{"compound": "amorphous SiO2 with 4.1 OH groups/nm²", "system": "C atom (in C6H6N; bonded to H and 2 C; one of 5 alike) of the adsorbed product of the step OH* + aniline → NHPh* + H2O, adsorbed at a surface density of 0.69 × 10¹⁴ per cm²", "method": "r2SCAN ΔSCF on r2SCAN+rVV10 geometries", "remark": "not checked against measurements; one small patch, and a learned potential made the glass; the surface is metastable, as it has a lower form; the product may have lower forms", "core-level C 1s binding-energy shift (relative to C bonded to H and 2 C in gaseous aniline, 1.39 and 1.40 Å from its heavy neighbours) [eV]": 0.11, "initial-state part of the C 1s shift (relative to C bonded to H and 2 C in gaseous aniline, 1.39 and 1.40 Å from its heavy neighbours) [eV]": 0.77, "final-state (screening) part of the C 1s shift (relative to C bonded to H and 2 C in gaseous aniline, 1.39 and 1.40 Å from its heavy neighbours) [eV]": -0.66}